r2SCAN+rVV10 gives a C atom (bonded to O and W; C-O 1.14 Å, C-W 2.08 Å) of intact adsorbed W(CO)6 on bare C54-TiSi2(001) (coverage 0.64 per nm²) (remark: the thin slab distorts; the surface is metastable, as it has a lower form; at best metastable, as a reacted form is lower) a vertical offset Δz from the highest non-H atom of the pre-adsorption surface of 3.5 Å. r2SCAN+rVV10 predicts that an O atom (bonded to C, and to Ti of the surface; O-C 1.23 Å, O-surface Ti 2.13 Å) of intact adsorbed tricarbonyl(1,3-cyclohexadiene)ruthenium on clean TiN(100) surface (coverage 0.86 per nm²) has a vertical offset Δz from the highest non-H atom of the pre-adsorption surface of 2.0 Å. r2SCAN+rVV10 gives a Cl atom (bonded to Mo, and to Ir of the surface; Cl-Mo 2.57 Å, Cl-surface Ir 2.39 Å; one of 2 alike) of intact adsorbed MoCl5 on pristine Ir(111) (coverage 0.98 per nm²) (remark: may be in another magnetic state) a vertical offset Δz from the highest non-H atom of the pre-adsorption surface of 2.4 Å. r2SCAN+rVV10 predicts that an N atom (bonded to 2 C and Sn, and to Si of the surface; N-C 1.48 to 1.49 Å, N-Sn 2.33 Å, N-surface Si 1.94 Å) of intact adsorbed Sn(NMe2)4 on CoSi2(111) without adsorbates, its outer trilayer consisting of one Co plane between two Si planes (coverage 0.91 per nm²) (remark: partly dissociated, with a bond stretched by over 18%; at best metastable, as a reacted form is lower) has a vertical offset Δz from the highest non-H atom of the pre-adsorption surface of 1.9 Å. r2SCAN+rVV10 predicts that an F atom (bonded to Si of the surface; F-surface Si 1.65 Å) of reacted ClF3 (split into Cl (on Si) and 3 × F (on Si)) on Si0.5Ge0.5(100)-(2×1):H with one H per dimer atom (coverage 0.82 per nm²) (remark: one random arrangement of the alloy; other products may be lower) has a vertical offset Δz from the highest non-H atom of the pre-adsorption surface of -1.9 Å. r2SCAN+rVV10 predicts that a Xe atom (no bond to the surface) of reacted XeF2 (split into Xe (with no bond to the surface) and 2 × F (on Al)) on clean NiAl(110) surface (coverage 1.08 per nm²) (remark: other products may be lower) has a vertical offset Δz from the highest non-H atom of the pre-adsorption surface of 3.8 Å. r2SCAN+rVV10 predicts that a Cl atom (bonded to Mo, and to Hf of the surface; Cl-Mo 2.77 Å, Cl-surface Hf 2.56 Å) of intact adsorbed MoOCl4 on monoclinic HfO2(-111) hydroxylated to 2.3 bridged and 2.3 terminal OH groups/nm² (coverage 0.76 per nm²) (remark: partly dissociated, with a bond stretched by over 18%; a bond of the surface opens) has a vertical offset Δz from the highest non-H atom of the pre-adsorption surface of 1.0 Å. r2SCAN+rVV10 gives a Cl atom (bonded to Ta; Cl-Ta 2.32 Å; one of 4 alike) of intact adsorbed TaCl5 on trimethylsilylated α-cristobalite SiO2(101) (2.4 OSiMe3/nm², 2.4 OH/nm²) (coverage 0.61 per nm²) (remark: one of several forms of this termination) a vertical offset Δz from the highest non-H atom of the pre-adsorption surface of -1.5 Å. r2SCAN+rVV10 predicts that a Hf atom (bonded to 3 N and 5 C, and to 2 O of the surface) of intact adsorbed HfCp(NMe2)3 on O(2×1)/Mo(110) with threefold-hollow adsorption at θ_O = 0.5 (coverage 0.89 per nm²) (remark: at best metastable, as a reacted form is lower) has a vertical offset Δz from the highest non-H atom of the pre-adsorption surface of 2.1 Å. r2SCAN+rVV10 gives a Cl atom (in Cl3Hf; bonded to Hf; Cl-Hf 2.37 Å) of the adsorbed product of the step HfCl4 → HfCl3* + Cl* on uncovered (111) face of In2O3 in its bixbyite form (coverage 0.56 per nm²) (remark: the product may have lower forms) a vertical offset Δz from the highest non-H atom of the pre-adsorption surface of 2.8 Å. r2SCAN+rVV10 predicts that an O atom (in C5H7O2; bonded to C, and to Al of the surface; O-C 1.37 Å, O-surface Al 1.75 Å) of reacted acetylacetone (enol) (split into C5H7O2 (on Al and N) and H (on N)) on clean AlN(10-10) surface (coverage 1.08 per nm²) (remark: other products may be lower) has a vertical offset Δz from the highest non-H atom of the pre-adsorption surface of 1.8 Å. r2SCAN+rVV10 predicts that an F atom (bonded to Si; F-Si 1.63 Å) of intact adsorbed SiF4 on am-Al2O3 with a surface OH concentration of 7.2 per nm² (coverage 0.90 per nm²) (remark: one small patch, and a learned potential made the glass; the surface is metastable, as it has a lower form; a bond of the surface opens) has a vertical offset Δz from the highest non-H atom of the pre-adsorption surface of 1.7 Å. r2SCAN+rVV10 gives an F atom (bonded to Si of the surface; F-surface Si 1.65 Å) of reacted NF3 (split into N (on Si) and 3 × F (on Si)) on Cl/Si(100)-(2×1) (1 ML, one Cl per dimer atom) (coverage 0.85 per nm²) (remark: other products may be lower) a vertical offset Δz from the highest non-H atom of the pre-adsorption surface of -2.5 Å. r2SCAN+rVV10 predicts that an F atom (bonded to Si; F-Si 1.60 Å; one of 3 alike) of intact adsorbed SiF4 on amorphous Si3N4 with NH2 and NH surface densities of 4.3 and 4.3 nm⁻², respectively (coverage 0.86 per nm²) (remark: one small patch, and a learned potential made the glass; the surface is metastable, as it has a lower form; at best metastable, as a reacted form is lower) has a vertical offset Δz from the highest non-H atom of the pre-adsorption surface of -1.0 Å. r2SCAN+rVV10 gives a Co atom (bonded to 3 C and N, and to 2 Al and Ru of the surface) of intact adsorbed Co(CO)3(NO) on clean RuAl(110) surface (coverage 1.00 per nm²) (remark: at best metastable, as a reacted form is lower) a vertical offset Δz from the highest non-H atom of the pre-adsorption surface of 1.8 Å.